According to DFT-r2SCAN, cubic Co7 Fe1 (Fm$\bar{3}$m, cubic) has a r.m.s. velocity on the Fermi surface of 5.97 10⁵ m/s, a plasma energy along the a direction of 7.06 eV, an unscreened plasma frequency along b of 7.06 eV and a plasma frequency ω$_p$ along c of 7.06 eV.

At the DFT-HSE06 level, orthorhombic O4 Pd1 Tb2 (Cmce, orthorhombic) (remark: 4f levels left out) shows a calculated minimum vertical gap between the valence and conduction bands of 1.97 eV and a calculated band-gap energy (incl. SOC) of 1.86 eV.

At the DFT-r2SCAN level, tetragonal In5 Mg2 Rh1 (P4/mmm, tetragonal) shows an E$_f$ of -0.16 eV atom⁻¹.

At the DFT-r2SCAN level, hexagonal Al5 Co2 (P6$_3$/mmc, hexagonal) shows a shear elastic modulus of 95 GPa and a modulus of elasticity of 231 GPa.